First-principles data

HfTaNb₇ [Cm, no. 8]; PBEsol; V/N: 17.9 Å^3/atom
ordered InTe₀.₅Se₀.₅ [P4mm, no. 99]; PBEsol; V/N: 27.2 Å^3/atom
Ti2HfSn [Cmcm], on the lattice of Ti2TaSn; r2SCAN; calculated energy band gap: 0.00 eV
PtRhIn2 [P4/mmm]; LDA; average DOS within approximately ±0.2 eV of the Fermi level: 0.444 states/eV per atom
ordered Sc₀.₂₅In₀.₂₅Al₀.₅N [P2/m, no. 10]; DD-r2SCANH; calculated energy band gap: 3.21 eV
TaTiC [Cm, no. 8]; LDA; average DOS within approximately ±0.2 eV of the Fermi level: 0.791 states/eV per atom
MnZnSn2O6 [R3]; PBEsol; wavenumber of the lowest-lying optical phonon at the Brillouin zone centre (negative if imaginary): 113.5 cm⁻¹
CClF3 [Cmc21], at 6 GPa; HSE06+D3; calculated energy band gap: 8.77 eV